Simulation summary

- H$_6$NO$_4$P in I$\bar{4}$2d, tetragonal: r²SCAN gap slope with pressure 141 meV/GPa, calculated gap slope with log volume -4.60 eV, calculated least direct gap slope with log volume -4.74 eV, hydrostatic bulk modulus 32.7 GPa; vs measured: bulk modulus 26.5 GPa (tetragonal, single crystal, 293 K, Reuss value from single-crystal elastic constants)
- RbAlSiO4 in Pna21: HSE calculated band gap 6.25 eV
- AgPd$_5$ in Pmmn, orthorhombic: r²SCAN states at the Fermi level per eV per atom of its element (Pd 4d) 1.22, states at the Fermi level per eV per atom of its element (Ag 4d) 0.16
- AgScSe$_2$ in P$\bar{3}$m1, trigonal: HSE calculated least direct gap 2.20 eV, calculated band gap with spin-orbit coupling 1.38 eV, calculated least direct gap with spin-orbit coupling 2.18 eV
- Ag$_2$BaSSe in I4cm, tetragonal: r2SCAN+rVV10 volume 26.9 Å³/atom
- AgAu$_2$CsSe$_2$ in C2/m, monoclinic: r2SCAN+rVV10 volume 29.7 Å³/atom
- Co2Fe3Sb(PO4)6 in P1: r2SCAN+U mean Bader basin volume (Co) 10.9 Å³, mean Bader basin volume (Fe) 7.4 Å³, mean Bader basin volume (Sb) 8.7 Å³, mean Bader basin volume (P) 2.8 Å³, mean Bader basin volume (O) 15.2 Å³
- BiBrSr$_4$Te$_2$ in I4/mmm, tetragonal: r2SCAN+rVV10 distance to the next valence band 0.00 eV
- Mo$_3$Ni$_2$Pt$_4$ in C2/m, monoclinic: r²SCAN interband ε2 (3 eV) 29, interband ε2 (5 eV) 8.7
- C$_{16}$H$_{16}$Cl$_2$N$_4$ in P$\bar{1}$, triclinic: r2SCAN+rVV10 electrons per atom (filled shells, Cl 3p) 5.1, band centre from the valence band top (filled shells, Cl 3p) -3.67 eV
- BiFeO$_5$V in P$\bar{1}$, triclinic: r2SCAN+U formation energy -1.92 eV/atom
- ordered Mg$_{0.5}$Zn$_{0.5}$Ga$_7$ in Cmmm, orthorhombic: r²SCAN states at the Fermi level per eV per atom of its element (Zn 3d) 0.011, states at the Fermi level per eV per atom of its element (Ga 4s) 0.12, states at the Fermi level per eV per atom of its element (Ga 4p) 0.26